First-principles data

Q: What does r2SCAN meta-GGA give for Ti4FeS4 [I4/m]?
A: The formation energy from the elements is -1.4 eV atom⁻¹.

Task: estimate the HSE06 hybrid DFT result for La2Ag3Al [Cm].
Answer: formation energy from the elements -0.4 eV atom⁻¹

Task: estimate the r2SCAN meta-GGA result for BeHg6Te7 [R3m].
Answer: formation energy from the elements -0.2 eV atom⁻¹

Q: What does SevenNet-0 (machine-learned potential) give for SrAu3Zn2 [P6/mmm]?
A: The formation energy from the elements is -0.5 eV atom⁻¹.

Task: estimate the PET-OMat-S (machine-learned potential) result for ZrWC [P-62m].
Answer: formation energy from the elements 0.1 eV atom⁻¹

Q: What does PET-OMAD-S (machine-learned potential) give for SrAl2SiSn [P3m1]?
A: The formation energy from the elements is -0.3 eV atom⁻¹.

Q: What does r2SCAN meta-GGA give for Sr5EuMg2Ag4 [I4/mmm]?
A: The formation energy from the elements is -0.2 eV atom⁻¹.

Task: estimate the rev-vdW-DF2 result for Ba3SrZn2Bi2Sb2 [Pm] (remark: doubtful: it includes the strain energy of another functional's geometry).
Answer: formation energy from the elements -0.8 eV atom⁻¹

Q: What does r2SCAN+rVV10 give for YTiIr2Al [I-4m2]?
A: The formation energy from the elements is -0.9 eV atom⁻¹.

Task: estimate the DFT-LDA result for Au2In3Sb [P-4m2].
Answer: formation energy from the elements -0.2 eV atom⁻¹

Q: What does r2SCAN meta-GGA give for TiZrTa2Si2 [I4mm]?
A: The formation energy from the elements is -0.6 eV atom⁻¹.

Q: What does r2SCAN meta-GGA give for TiRh4Zn2Ge [P4/mmm]?
A: The formation energy from the elements is -0.7 eV atom⁻¹.

Task: estimate the RPA@PBEsol result for TiAu2 [I4/mmm] (remark: doubtful: it includes the strain energy of another functional's geometry).
Answer: formation energy from the elements -0.5 eV atom⁻¹

Q: What does rVV10 give for Hf2ZrSSe5 [Cm]?
A: The formation energy from the elements is -1.4 eV atom⁻¹.

Q: What does DFT (PBEsol) give for Cu2Ga3 [P-3m1]?
A: The formation energy from the elements is -0.1 eV atom⁻¹.

Q: What does GAM give for BaScPdCd [R3m] (remark: doubtful: it relaxed to a cell whose proportions differ from the given one's by over 8%)?
A: The formation energy from the elements is -0.1 eV atom⁻¹.